Simulation summary

| formula | case | method | average nearest-neighbor distance [Å] | minimum first-shell distance around Fe [Å] | distance from iron to the furthest atom in its first coordination sphere [Å] |
|---|---|---|---|---|---|
| L10 NiFe | [001], [100] shear strain component = +2.4% | r²SCAN | 2.484 | 2.484 | 2.527 |